## MoOI2* → MoOI* + I* on the Si-terminated tetragonal MoSi2(112) surface
RPBE//rev-vdW-DF2 results
remark: this method puts whole depositions too far uphill
reaction energy (each species adsorbed separately): -0.73 eV

## hydroxylated monoclinic ZrO2(-111), with 4.5 bridging OH per nm², carrying the product of O-H* + Ru(tmm)(CO)3 → O-Ru(CO)3(tmm·H)*, reaction Ru(CO)3(tmm·H)* + H2 → Ru(CO)2(tmm·H)(H2)* + CO, supercell area of 1.33 nm²
optB88-vdW//r²SCAN+rVV10 results
remark: not checked against measurements
reaction energy (from the separated reactants to the adsorbed products): 0.65 eV
reaction energy (from the separated reactants to the separated products): 1.11 eV
desorption energy of the gaseous product: 0.46 eV

## reaction Ta(N(CH3)2)5* → Ta(CH3NCH2)(N(CH3)2)4* + H* on Si-terminated TaSi2(10-12)
RPBE//rev-vdW-DF2 results
remark: this method puts whole depositions too far uphill
reaction energy (each species adsorbed separately): 0.56 eV

## amorphous HfO2 with 6.7 OH per nm², reaction O-H* + Hf(MeCp)2Me(OMe) → O-Hf(MeCp)2Me* + MeOH (Hf(MeCp)2Me(OMe) = methoxo(methyl)bis(methylcyclopentadienyl)hafnium) at a full inhibitor layer of acetylacetone (enol) (bound by Hacac + OH* → C5H7O2* + H2O; 3.3 per nm²), less one molecule per cell,, 1.19 nm² cell
rev-vdW-DF2//r²SCAN+rVV10 results
remark: not checked against measurements; a spectator ligand has slipped on or left its metal; a surface atom is drawn up, over an unknown barrier; one patch of a glass that a learned potential made
reaction energy (from the separated reactants to the adsorbed products): 1.20 eV